{"formula": "CoGaF6", "sg": "R-3, rhombohedral", "xc": "DFT (r2SCAN)", "remark": "doubtful: the run may have ended in a false, metastable or unconverged electronic or spin state", "near-Fermi-level density of states (DOS, window half-width ≈ 0.2 eV) [states/eV per atom]": 0.648}
{"formula": "CuUAs2", "sg": "P4/nmm, tetragonal", "xc": "DFT (PBEsol)", "near-Fermi-level density of states (DOS, window half-width ≈ 0.2 eV) [states/eV per atom]": 1.647, "DOS spin polarization near E_F [%]": 81.00, "maximum spin magnetic moment on a single atom [Bohr magnetons]": 1.835}
{"formula": "MoSrPO2", "sg": "P4/mmm, tetragonal", "case": "at 4 GPa", "xc": "vdW-DF-cx", "near-Fermi-level density of states (DOS, window half-width ≈ 0.2 eV) [states/eV per atom]": 0.315}
{"formula": "LaCoGa5", "sg": "P4/mmm", "xc": "LAK", "near-Fermi-level density of states (DOS, window half-width ≈ 0.2 eV) [states/eV per atom]": 0.293}
{"formula": "NiCo2Ge2", "sg": "P4/mbm", "case": "at 20 GPa", "xc": "DFT (r2SCAN)", "near-Fermi-level density of states (DOS, window half-width ≈ 0.2 eV) [states/eV per atom]": 0.603}
{"formula": "PoCl2", "sg": "P4/mmm, tetragonal", "case": "started as P4/mmm", "xc": "DFT (PBEsol)", "near-Fermi-level density of states (DOS, window half-width ≈ 0.2 eV) [states/eV per atom]": 0.493, "mean carrier speed at the Fermi energy [10⁵ m/s]": 8.348, "elastic stiffness constant C11 [GPa]": 98.57, "elastic stiffness constant C12 [GPa]": 13.57, "elastic stiffness constant C13 [GPa]": 33.54, "elastic stiffness constant C33 [GPa]": 99.74}
{"formula": "Ga2Al6Mn", "sg": "P-62m, hexagonal", "xc": "DFT (r2SCAN)", "near-Fermi-level density of states (DOS, window half-width ≈ 0.2 eV) [states/eV per atom]": 0.321}
{"formula": "Cu2Pt3Rh2", "sg": "R3m, rhombohedral", "case": "at 8 GPa", "xc": "DFT (r2SCAN)", "near-Fermi-level density of states (DOS, window half-width ≈ 0.2 eV) [states/eV per atom]": 1.167}